Q: What does r2SCAN+rVV10 in VASP give for GaCl3 on hydroxyl-covered β-Ga2O3(010), terminal OH density 5.8 nm⁻², bridging OH density 5.8 nm⁻² (adsorbed as the whole molecule, 0.73 per square nanometre) (remark: not checked against measurements; counts from the monomer, though the vapour can be largely dimers)?
A: The adsorption energy (negative if bound) is -1.98 eV.

Q: What does r2SCAN give for near-interface oxygen vacancy in a-HfO2/a-InGaZnO4 (a-InGaZnO4 side of interface 1, d = 2.4 Å) (remark: one site in one model; one charge is only metastable; includes a wider rearrangement of the stack; a lower structure may be missing; the same calculation in HSE06 missed its lab check)?
A: The transition level above valence band of amorphous InGaZnO4 (+2/+1) is 2.54 eV.